TiCo4Al3 (space group I4/mmm), neutral Va_Ti center, simulation box of 32 atoms by DFT (PBEsol) → DOS within ~0.4 eV of EF 0.524 states/eV per atom, M_tot per cell 0.001 μB, max. atomic spin moment ms 0.000 μB
6R-TaSe2 (space group R3m) by rVV10 → DOS within ~0.4 eV of EF 0.578 states/eV per atom
YHfSb (space group P4/nmm), neutral Y_Hf center, simulation box of 24 atoms by MS-B86bl → DOS within ~0.4 eV of EF 0.759 states/eV per atom
TiRhAs (space group P31m) by hybrid DFT (HSE06) → DOS within ~0.4 eV of EF 0.436 states/eV per atom
Sr4Ag (space group Fmmm) by WC → DOS within ~0.4 eV of EF 0.878 states/eV per atom
Pd2Ag7 (space group P-62m), In_Ag center (13-fold site), substituted fraction x = 1/21 by DFT (r2SCAN) → DOS within ~0.4 eV of EF 0.305 states/eV per atom
PdNiCuGa (space group I-4m2), Sn_Ga center, substituted fraction x = 1/8 by DFT (PBEsol) → DOS within ~0.4 eV of EF 0.352 states/eV per atom
Zr2CoNiSb2 (space group Fdd2) by v2-sregTM → DOS within ~0.4 eV of EF 0.472 states/eV per atom